Simulation summary

monoclinic Pb3SnSSe3 in #8, (010) surface, 4.2 Å thick film / PBEsol / surface energy γ 0.3 J/m2
tetragonal ZrTiAg in #129, (001) surface, 9.3 Å thick film / r2SCAN+D3(BJ)-ATM / surface energy γ 1.6 J/m2
CdZnO2 in Cmmm, In substituting for Cd, 1 in 8 / r²SCAN / ΔE_sub -0.8 eV
monoclinic CrPd3Au2 in #10 / PBEsol / lattice constant a 3.957 Å / length of lattice vector b 3.862 Å / c-axis length 6.270 Å